First-principles data

- Cr$_{3}$AlB$_{4}$ in No. 47: r2SCAN elastic compliance constant s$_{11}$ at T = 0 K 2.57 1/TPa, elastic compliance constant s$_{22}$ at T = 0 K 1.99 1/TPa, elastic compliance constant s$_{33}$ at T = 0 K 2.32 1/TPa, elastic compliance constant s$_{12}$ at T = 0 K -0.32 1/TPa, elastic compliance constant s$_{13}$ at T = 0 K -0.42 1/TPa, elastic compliance constant s$_{23}$ at T = 0 K -0.33 1/TPa
- γ-Ca2SiO4 in Pnma: r2SCAN elastic compliance constant s$_{11}$ at T = 0 K 10.9 1/TPa, elastic compliance constant s$_{22}$ at T = 0 K 8.67 1/TPa, elastic compliance constant s$_{33}$ at T = 0 K 6.93 1/TPa, elastic compliance constant s$_{12}$ at T = 0 K -3.47 1/TPa, elastic compliance constant s$_{13}$ at T = 0 K -2.54 1/TPa, elastic compliance constant s$_{23}$ at T = 0 K -1.96 1/TPa
- TiVN2 in P4/mmm: r2SCAN elastic compliance sum S$_{11}$ + S$_{12}$ at 0 K 1.62 1/TPa, elastic compliance constant s$_{13}$ at T = 0 K -0.36 1/TPa, elastic compliance constant s$_{33}$ at T = 0 K 1.86 1/TPa
- Al$_{6}$Ge$_{5}$ in No. 167: r2SCAN elastic compliance sum S$_{11}$ + S$_{12}$ at 0 K 5.97 1/TPa, elastic compliance constant s$_{13}$ at T = 0 K -1.09 1/TPa, elastic compliance constant s$_{33}$ at T = 0 K 6.25 1/TPa
- CdSe in R3m: r2SCAN+rVV10 elastic compliance sum S$_{11}$ + S$_{12}$ at 0 K 12.1 1/TPa, elastic compliance constant s$_{13}$ at T = 0 K -5.75 1/TPa, elastic compliance constant s$_{33}$ at T = 0 K 17.6 1/TPa
- bromellite (BeO): r2SCAN elastic compliance sum S$_{11}$ + S$_{12}$ at 0 K 1.87 1/TPa, elastic compliance constant s$_{13}$ at T = 0 K -0.32 1/TPa, elastic compliance constant s$_{33}$ at T = 0 K 2.19 1/TPa
- YCoGe in Pnma: r2SCAN elastic compliance constant s$_{11}$ at T = 0 K 6.35 1/TPa, elastic compliance constant s$_{22}$ at T = 0 K 6.19 1/TPa, elastic compliance constant s$_{33}$ at T = 0 K 10.3 1/TPa, elastic compliance constant s$_{12}$ at T = 0 K -0.24 1/TPa, elastic compliance constant s$_{13}$ at T = 0 K -2.42 1/TPa, elastic compliance constant s$_{23}$ at T = 0 K -3.20 1/TPa
- Sc$_{2}$S$_{3}$ in No. 70: r2SCAN elastic compliance constant s$_{11}$ at T = 0 K 11.8 1/TPa, elastic compliance constant s$_{22}$ at T = 0 K 9.07 1/TPa, elastic compliance constant s$_{33}$ at T = 0 K 8.99 1/TPa, elastic compliance constant s$_{12}$ at T = 0 K -2.50 1/TPa, elastic compliance constant s$_{13}$ at T = 0 K -3.24 1/TPa, elastic compliance constant s$_{23}$ at T = 0 K -0.90 1/TPa
- AgCuCdSiS$_{4}$ in No. 82: r2SCAN elastic compliance sum S$_{11}$ + S$_{12}$ at 0 K 13.2 1/TPa, elastic compliance constant s$_{13}$ at T = 0 K -9.43 1/TPa, elastic compliance constant s$_{33}$ at T = 0 K 25.4 1/TPa
- D022 TaAl$_{3}$ in No. 139: r2SCAN elastic compliance sum S$_{11}$ + S$_{12}$ at 0 K 2.91 1/TPa, elastic compliance constant s$_{13}$ at T = 0 K -0.58 1/TPa, elastic compliance constant s$_{33}$ at T = 0 K 3.60 1/TPa
- rhombohedral BS: r2SCAN+rVV10 elastic compliance sum S$_{11}$ + S$_{12}$ at 0 K 2.90 1/TPa, elastic compliance constant s$_{13}$ at T = 0 K -0.57 1/TPa, elastic compliance constant s$_{33}$ at T = 0 K 28.5 1/TPa
- Sr2Ti2As2OF2 in I4/mmm: r2SCAN elastic compliance sum S$_{11}$ + S$_{12}$ at 0 K 4.81 1/TPa, elastic compliance constant s$_{13}$ at T = 0 K -2.13 1/TPa, elastic compliance constant s$_{33}$ at T = 0 K 12.4 1/TPa
- Y$_{6}$MoO$_{12}$ in No. 148: r2SCAN elastic compliance sum S$_{11}$ + S$_{12}$ at 0 K 3.46 1/TPa, elastic compliance constant s$_{13}$ at T = 0 K -1.25 1/TPa, elastic compliance constant s$_{33}$ at T = 0 K 4.70 1/TPa
- 3R-NbS$_{2}$ in No. 160: r2SCAN+rVV10 elastic compliance sum S$_{11}$ + S$_{12}$ at 0 K 4.05 1/TPa, elastic compliance constant s$_{13}$ at T = 0 K -0.73 1/TPa, elastic compliance constant s$_{33}$ at T = 0 K 22.6 1/TPa
- α-Al2O3 in R-3c: r2SCAN elastic compliance sum S$_{11}$ + S$_{12}$ at 0 K 1.69 1/TPa, elastic compliance constant s$_{13}$ at T = 0 K -0.39 1/TPa, elastic compliance constant s$_{33}$ at T = 0 K 2.21 1/TPa
- ZrCoSi in No. 62: r2SCAN elastic compliance constant s$_{11}$ at T = 0 K 4.02 1/TPa, elastic compliance constant s$_{22}$ at T = 0 K 6.74 1/TPa, elastic compliance constant s$_{33}$ at T = 0 K 6.09 1/TPa, elastic compliance constant s$_{12}$ at T = 0 K -0.54 1/TPa, elastic compliance constant s$_{13}$ at T = 0 K -1.38 1/TPa, elastic compliance constant s$_{23}$ at T = 0 K -3.30 1/TPa